DFT results

| crystal | system | functional | remark | barrier height for polarization switching [meV per formula unit] | reaction energy of polarization switching, E_final − E_initial, without dopant rearrangement [meV per formula unit] |
|---|---|---|---|---|---|
| wurtzite AlN with Gd on 16.7% of the cation sites | (0001) film at 0% biaxial strain, one quasi-random Al40Gd8N48 cell, uniform polarization reversal through the layered hexagonal structure | DFT-LDA | not checked against measurements | 399.2 | 6.8 |